Calculated properties

According to DFT (LDA), InSnAuSe3 (space group No. 63) has a hole conductivity effective mass (directional harmonic mean) of 0.334 m0.

At the DFT-PBEsol level, Bi2ZnRb2Cs2 (space group No. 166) (remark: doubtful) shows a hole conductivity effective mass (directional harmonic mean) of 1.104 m0.

At the r2SCAN+rVV10+SOC level, a free-standing 2D crystal of uranyl fluoride (space group No. 166) (1 layer) shows a hole conductivity effective mass (directional harmonic mean) of 3.365 m0.

According to DFT (r2SCAN), SrAsO3 (space group C2/m) (remark: doubtful) has a hole conductivity effective mass (directional harmonic mean) of 0.674 m0.